First-principles data

Compound; Symmetry; Case; Theory; Remark; Result
AlIn2As2Sb; Cm; (010)-oriented surface, film thickness 4.3 Å; HSE06 hybrid DFT; -; conduction band minimum below the vacuum level 3.41 eV
ordered Mg0.75Zn0.25O; P4/nmm; (100)-oriented surface, film thickness 6.0 Å; r2SCAN meta-GGA; -; calculated Eg (direct) 1.741 eV
ordered MgS0.8Se0.2; I4/mmm; (100)-oriented surface, film thickness 3.7 Å; HISS; -; ionization potential 6.01 eV
Ta4PtSnTe12; P-1; -; r²SCAN+D3(BJ); -; formation energy per atom -0.35 eV per atom
anti-CdI2-type Ti2O; P-3m1; N(O), doped with 25% nitrogen; r2SCAN meta-GGA; -; "cell parameter a 2.970 angstrom; c-axis lattice parameter 4.775 angstrom; ⟨d⟩ from the doped site to its 6 NNs 2.096 angstrom; change in cell volume per atom 0.381 %"
Bi2ScSbTe6; Pm; As(Te) (site 1 of 6), 1/24 substitution; rVV10; -; "calculated largest spacing between adjacent energy levels near the Fermi level 0.547 eV; calculated occupied-unoccupied gap 0.000 eV"
Mo2Ru4CuAl; R-3m; (11-20) surface, 8.5 Å film; DFT (PBEsol); -; work function 4.89 eV
Ru3Ti2Sb2; R3m; (11-20)-oriented surface, film thickness 10.9 Å; N12; doubtful: it includes the strain energy of another functional's geometry; surface energy γ 1.90 J/m^2
MgF2; -; (110) surface slab, thickness ≈ 10 Å; HSE06 hybrid DFT; -; ionization potential 10.37 eV
Al5NP3As; Imm2; -; DFT (PBEsol); -; calculated Eg (direct) 1.070 eV
TaNb4ZrGe4; P4/m; -; SevenNet-l3i5 (machine-learned potential); -; cell volume per atom 17.4 Å³ per atom
K5HBr4; I4/mmm; (110)-oriented surface, film thickness 13.0 Å; HSE06 hybrid DFT; -; calculated bandgap 4.05 eV
delta′-Ti2N; -; substitutional vanadium impurity at the Ti site, doped with 5% vanadium; v2-sregTM; -; density of electronic states g(E) within roughly 0.4 eV on either side of the Fermi level 0.498 states/eV per atom
V2TiMoS8; Pmm2; neutral S vacancy (next to 2 Ti and 1 V), 24-atom cell, from the pure elements; rVV10; -; formation enthalpy 1.51 eV
Ba6In2O; P21/c; neutral O vacancy, 36-atom cell; r2SCAN meta-GGA; -; "average outward displacement of the defect's nearest neighbors 0.179 angstrom; maximum displacement of a host atom from its unrelaxed position 0.202 angstrom"
theta-CuAl2; -; -; MS-B86bl; -; density of electronic states g(E) within roughly 0.4 eV on either side of the Fermi level 0.334 states/eV per atom
Cu9Ag; Cmmm; (100)-oriented surface, film thickness 5.5 Å; HSE06 hybrid DFT; -; density of electronic states g(E) within roughly 0.2 eV on either side of the Fermi level 0.272 states/eV per atom
SnTi5; -; (100) surface slab, thickness ≈ 8 Å, Hf substituted for the outermost Ti; BEEF-vdW; -; density of electronic states g(E) within roughly 0.2 eV on either side of the Fermi level 1.109 states/eV per atom
AgInTe2; I-42d; Se substituting for Te, 1 in 16; r²SCAN+SOC; doubtful: it includes the strain energy of another functional's geometry; energy of substitution -0.26 eV
In2GaPSb2; P3m1; (11-20) surface, 4.4 Å film; r2SCAN meta-GGA; -; surface energy γ 0.41 J/m^2
Zn5CdS6; R3; neutral H(i), relative to the pure elements, supercell of 24 atoms; DFT-LDA; -; formation enthalpy 2.02 eV
Pt4SnSe10; P-3m1; S(Se) (site 5 of 5), doped with 10% sulfur; r²SCAN+D3(BJ); -; "cell parameter a 3.728 angstrom; c-axis lattice parameter 27.11 angstrom; ⟨d⟩ from the doped site to its 3 NNs 2.444 angstrom; change in cell volume per atom -1.241 %"
Mn6NbTa3Ti2; I4mm; -; DFT (PBEsol); -; "ρ_calc 10.89 g/cm^3; mean NN distance 2.591 angstrom; cell parameter a 4.244 angstrom; c-axis lattice parameter 17.96 angstrom; average nearest-neighbor distance around Nb (CN = 8) 2.602 angstrom; average nearest-neighbor distance around Ta (CN = 8) 2.603 angstrom"
NbHfTiC3; I4mm; (110)-oriented surface, film thickness 8.9 Å; DFT (PBEsol); -; density of electronic states g(E) within roughly 0.2 eV on either side of the Fermi level 0.234 states/eV per atom
TbRu3B2; P6/mmm; -; MS-B86bl; -; "density of electronic states g(E) within roughly 0.4 eV on either side of the Fermi level 0.920 states/eV per atom; spin polarisation of the electronic states near the Fermi level -28.02 %; highest spin moment of any atom 5.884 Bohr magnetons"
Bi2Sb2Se3Te3; -; neutral Sb(Te) (6-fold site) in a sheet, 20-atom supercell; HISS; -; conduction band minimum below the vacuum level 5.17 eV
LaTlI; P-3m1; sheet, 1 layer; EV93; -; ionization potential 3.77 eV
L12-ordered Pt3Co; -; Sn(Co), 1/8 substitution; DFT (PBEsol); -; "density of electronic states g(E) within roughly 0.4 eV on either side of the Fermi level 1.282 states/eV per atom; spin polarisation of the electronic states near the Fermi level -41.34 %; net magnetic moment of the simulation cell (spin only) 20.21 Bohr magnetons; highest spin moment of any atom 1.993 Bohr magnetons"
Hf3Zr3Zn2O2; Cm; -; DFT (PBEsol); -; formation energy per atom -1.24 eV per atom
ordered In0.2Ga0.8Sb; Imm2; -; SevenNet-l3i5 (machine-learned potential); -; θD from the mean sound velocity 183.3 K
CoAl5; P-3m1; (10-10) surface, 12.1 Å film; DFT (PBEsol); -; work function 4.07 eV
Co2RhSc3; P4/mmm; -; vdW-DF; -; magnetic moment 0.07 μ_B/atom